First-principles data

| Compound | Space group | Case | Theory | Remark | VBM depth below vacuum [eV] | measured |
|---|---|---|---|---|---|---|
| yttrium(III) oxide | Pbcn | (010) surface, 11.6 Å thin film | PBE | - | 5.4 | - |
| Ge2N2O | Cmc21 | (010) surface, 5.8 Å film | HSE06@PBE | - | 7.3 | - |
| CrI2 | Cmc21 | sheet, 1 layer | PBE+D3(BJ) | - | 4.4 | - |
| PbF2 | P41212 | (001) surface, 12.1 Å film | optB86b-vdW | - | 6.6 | - |
| ordered In0.8Ga0.2P0.8As0.2 | Cm | (010) surface, 4.1 Å thin film | HSE06@PBE | - | 5.8 | - |
| chalcostibite CuSbS2 | Pnma | (100) surface, 9.0 Å film | r2SCAN | - | 5.1 | CuSbS2 (Pnma): ionisation energy = 4.98 eV (surface cleaned in vacuo, no thermal treatment, Sb- and S-rich surface, XPS) |
| double perovskite Cs2AgInF6 | - | (110) surface, 12.7 Å thin film | PBEsol | - | 6.0 | - |
| MoSeTe | P-3m1 | freestanding sheet, 3-layer slab | rev-vdW-DF2 | doubtful | 4.4 | - |
| ZnO | F-43m | (110) surface, 8.2 Å film | RPBE | - | 5.8 | ZnO (P63mc): ionisation energy = 7.92 eV |
| ordered Sr0.5Ba0.5H2 | P4/mmm | (101) surface, 10.6 Å thin film | PBE | - | 4.1 | - |
| YInTeSe | R3m | (11-20) surface, 6.3 Å thin film | LDA | - | 4.5 | - |
| MgTe3 | P-421m | (100) surface, 15.5 Å film | HSE06 | doubtful: the cells may differ in a second way, such as a distortion that only some of them made, so their differences needn't come from the stated change | 5.1 | - |
| CaFI | P63/mmc | (11-20) surface, 8.3 Å thin film | LDA | - | 5.6 | - |
| ordered CsK0.5Rb0.5S3 | Cm | (010) surface, 15.3 Å thin film | PBEsol | - | 4.5 | - |
| MgHgZnS3 | P3m1 | (11-20) surface, 7.9 Å thin film | HSE06@PBE | - | 6.7 | - |
| Sb3In2GaSe6Te3 | - | sheet | HSE06 | doubtful | 4.9 | - |